First-principles data

With r2SCAN+U, we obtain for MnGaAlO4 (Cmcm, orthorhombic) a largest spin magnetic moment in an atom-centered sphere of 4.27 μ_B, an average spin splitting within 1 eV below the valence band maximum of 0.004 eV, a mean spin-splitting energy over the first 1 eV of the unoccupied bands of 0.002 eV and an energy of the most stable non-altermagnetic spin configuration with respect to the most stable altermagnetic one of 0.3 meV per magnetic atom.